[HSE06//r²SCAN+rVV10] hydroxylated (111) surface of bixbyite Y2O3 with 3.1 bridging OH groups per nm², following adsorption of 4.1 HF per nm², cell area 1.94 nm²: highest occupied state of the slab's upper half relative to the vacuum level = -6.24 eV, conduction band minimum of the slab's upper half relative to vacuum = -1.13 eV
[r²SCAN+rVV10] initially clean rutile TiO2(110) with 3.5 O atoms per nm² each replaced by 2 Br atoms, cell area 1.15 nm² (remark: sensitive to the slab's thickness): highest occupied state of the slab's upper half relative to the vacuum level = -7.33 eV, conduction band minimum of the slab's upper half relative to vacuum = -5.88 eV
[r²SCAN+rVV10] surface obtained from bare a-InGaZnO4 by exchanging 0.9 O per nm² for 2 Br apiece, cell area 1.16 nm² (remark: one patch of a glass that a learned potential made): highest occupied state of the slab's upper half relative to the vacuum level = -7.23 eV, conduction band minimum of the slab's upper half relative to vacuum = -5.37 eV
[r²SCAN+rVV10] initially bare bixbyite In2O3(111), after replacing 1.7 O per nm² by S, cell area 1.78 nm²: highest occupied state of the slab's upper half relative to the vacuum level = -6.54 eV, conduction band minimum of the slab's upper half relative to vacuum = -5.29 eV
[r²SCAN+rVV10] initially bare β-Si3N4(10-10) surface after substitution of 3 F for each of 3.0 N atoms per nm², cell area 1.32 nm² (remark: a rebuilt layer, which a real surface needn't reach): highest occupied state of the slab's upper half relative to the vacuum level = -6.97 eV, conduction band minimum of the slab's upper half relative to vacuum = -2.73 eV
[r²SCAN+rVV10] initially bare α-MoO3(010), after replacing 3.1 O per nm² by 2 F each, 1.29 nm² cell (remark: a rebuilt layer, which a real surface needn't reach; the slab may be too thin): highest occupied state of the slab's upper half relative to the vacuum level = -8.99 eV, conduction band minimum of the slab's upper half relative to vacuum = -6.60 eV
[HSE06//r²SCAN+rVV10] Si(110), each top Si atom capped by one H, after adsorption of 3.2 H nm⁻², cell area 1.25 nm² (remark: a rebuilt layer, which a real surface needn't reach; r2SCAN+rVV10 missed its lab check on level shifts): highest occupied state of the slab's upper half relative to the vacuum level = -5.13 eV, conduction band minimum of the slab's upper half relative to vacuum = -3.43 eV
[HSE06//r²SCAN+rVV10] a rearranged form of bare β-Ga2O3(010), after adsorbing 10.2 H per nm², 1.37 nm² cell (remark: a rebuilt layer, which a real surface needn't reach): highest occupied state of the slab's upper half relative to the vacuum level = -7.47 eV, conduction band minimum of the slab's upper half relative to vacuum = -2.17 eV
[HSE06//r²SCAN+rVV10] OH-terminated amorphous HfO2 (6.7 nm⁻² initially) after OH-to-F exchange of 3.3 nm⁻², cell area 1.20 nm² (remark: a rebuilt layer, which a real surface needn't reach; one patch of a glass that a learned potential made): highest occupied state of the slab's upper half relative to the vacuum level = -7.60 eV, conduction band minimum of the slab's upper half relative to vacuum = -1.97 eV
[r²SCAN+rVV10] rearranged OH-terminated amorphous Al2O3 after adsorption of 1.8 HF/nm², cell area 1.11 nm² (remark: a rebuilt layer, which a real surface needn't reach; one patch of a glass that a learned potential made): highest occupied state of the slab's upper half relative to the vacuum level = -5.87 eV, conduction band minimum of the slab's upper half relative to vacuum = -1.65 eV
[r²SCAN+rVV10] a-SiO2 with surface OH (rearranged structure) after OH → F exchange at 1.4 sites/nm², cell area 1.45 nm² (remark: one patch of a glass that a learned potential made): highest occupied state of the slab's upper half relative to the vacuum level = -8.37 eV, conduction band minimum of the slab's upper half relative to vacuum = -1.95 eV
[r²SCAN+rVV10] restructured fluorinated (-111)-oriented monoclinic ZrO2 surface with F, after exchanging 0.8 × 10¹⁴ O atoms/cm² for 2 F apiece, cell area 1.33 nm² (remark: a rebuilt layer, which a real surface needn't reach): highest occupied state of the slab's upper half relative to the vacuum level = -9.58 eV, conduction band minimum of the slab's upper half relative to vacuum = -4.27 eV
[HSE06//r²SCAN+rVV10] HF-covered InP(110) (2.0 HF/nm², initially bare), cell area 1.47 nm² (remark: a rebuilt layer, which a real surface needn't reach; r2SCAN+rVV10 missed its lab check on level shifts): highest occupied state of the slab's upper half relative to the vacuum level = -5.49 eV, conduction band minimum of the slab's upper half relative to vacuum = -3.61 eV
[HSE06//r²SCAN+rVV10] hydroxylated MgO(111), with 13.1 bridging OH per nm², after replacing 1.1 OH per nm² by Cl, 0.92 nm² cell: highest occupied state of the slab's upper half relative to the vacuum level = -5.47 eV, conduction band minimum of the slab's upper half relative to vacuum = -0.77 eV
[HSE06//r²SCAN+rVV10] hydroxylated rutile SnO2(110), with 4.7 terminal OH and 4.7 bridging OH per nm², after replacing 9.3 OH per nm² by Cl, cell area 1.29 nm² (remark: sensitive to the slab's thickness): highest occupied state of the slab's upper half relative to the vacuum level = -7.36 eV, conduction band minimum of the slab's upper half relative to vacuum = -6.16 eV
[HSE06//r²SCAN+rVV10] AlN(10-10), with one F on each top Al and one H on each top N, after adsorbing 4.3 HF per nm², cell area 0.93 nm² (remark: a rebuilt layer, which a real surface needn't reach): highest occupied state of the slab's upper half relative to the vacuum level = -7.54 eV, conduction band minimum of the slab's upper half relative to vacuum = -2.35 eV
[r²SCAN+rVV10] 4H-SiC(0001), with one H on each top Si atom, after replacing 12.2 H per nm² by F, 0.98 nm² cell (remark: a rebuilt layer, which a real surface needn't reach; on the hexagonally stacked one of this polytype's two terraces; this method missed its lab check on level shifts): highest occupied state of the slab's upper half relative to the vacuum level = -8.71 eV, conduction band minimum of the slab's upper half relative to vacuum = -5.88 eV
[r²SCAN+rVV10] initially bare GaN(10-10), after replacing 1.0 N per nm² by 3 Cl each, 0.99 nm² cell: highest occupied state of the slab's upper half relative to the vacuum level = -7.07 eV, conduction band minimum of the slab's upper half relative to vacuum = -4.99 eV
[HSE06//r²SCAN+rVV10] hydroxylated wurtzite ZnO(0001), with 5.6 bridging OH per nm², after replacing 0.9 OH per nm² by F, 1.08 nm² cell (remark: the polar slab has an unscreened field): highest occupied state of the slab's upper half relative to the vacuum level = -5.45 eV, conduction band minimum of the slab's upper half relative to vacuum = -2.57 eV
[HSE06//r²SCAN+rVV10] Si0.5Ge0.5(100)-(2×1), with one Cl on each dimer atom, after replacing 4.9 Cl per nm² by F, 1.23 nm² cell (remark: a rebuilt layer, which a real surface needn't reach; one random arrangement of the alloy; r2SCAN+rVV10 missed its lab check on level shifts): highest occupied state of the slab's upper half relative to the vacuum level = -6.24 eV, conduction band minimum of the slab's upper half relative to vacuum = -5.50 eV
[r²SCAN+rVV10] bare GaAs(110), 1.35 nm² cell: highest occupied state of the slab's upper half relative to the vacuum level = -5.17 eV, conduction band minimum of the slab's upper half relative to vacuum = -4.08 eV